Computed values

Si2GeN4 in No. 11 (+2.4% biaxial strain in (100), no Poisson relaxation) was studied in PBEsol, where its mean electron effective mass equals 0.40 m_e. Sr2ScNbO6 in No. 87 ([100] axis strained uniaxially by +3%) was studied in r2SCAN (remark: doubtful: the result may have an error that comes from the set-up or the analysis), where its mean electron effective mass equals 0.77 m_e. Within PBE, Pb2HfTiO6 in No. 99 (+1.6% biaxial strain in (001), no Poisson relaxation) (remark: doubtful) is found to have a mean electron effective mass of 0.91 m_e. Within PBE, FePb2TaO6 in No. 12 (remark: doubtful) is found to have a mean electron effective mass of 0.96 m_e. Within LAK, Sn3S2Se4 in No. 156 is found to have a mean electron effective mass of 0.40 m_e. Mg2TiGeO6 in No. 146 ([0001] axis strained uniaxially by +1.6%) was studied in LDA, where its mean electron effective mass equals 1.26 m_e. Measurements on unstrained SiC (6H, P63mc) find an electron mass of 0.69 m_e. Within PBEsol+D3(BJ), 6H-SiC (+1.5% biaxial strain in (0001), no Poisson relaxation) is found to have a mean electron effective mass of 0.41 m_e. Within LDA, KLaTi2O6 in No. 123 (+2% biaxial strain in (001), no Poisson relaxation) (remark: doubtful) is found to have a mean electron effective mass of 0.60 m_e.